Computed values

With rev-vdW-DF2, we obtain for the decomposition of surface-bound HCOOH to surface-bound CHOH and O on Ir(111) with 2.9 coadsorbed PF3 per nm² (supercell area of 1.03 nm²) a O-C distance in the transition state (breaking bond) of 2.02 Å, a magnitude of the transition state's imaginary frequency (rigid slab) of 332 cm-1, a net Bader charge on the adsorbate in the transition state of -0.52 e and a zero-point correction to the forward barrier of -0.04 eV.